Calculated properties

compound & case & functional & remark & avg. effective CN of In & mean In–ligand bond length [Å] & mean In Bader charge [e] & mean number of cations bound to NH2 & mean bond length of NH2 [Å] & mean Bader charge of NH2 [e] \\
\hline
7-cation-layer free-standing (0001) slab of hexagonal wurtzite ZnO (P63mc) & 2×2 cell, with 2 × (OH⁻ added on the positive face and H⁺ added on the negative face), doped with 1 In for Zn and 1 N for O per 36 Å² cell, dopants in the outermost cation layer at the polarization's positive face & r²SCAN+rVV10 & not checked against measurements & 5.0 & 2.171 & 1.82 & 2 & 2.13 & -0.50 \\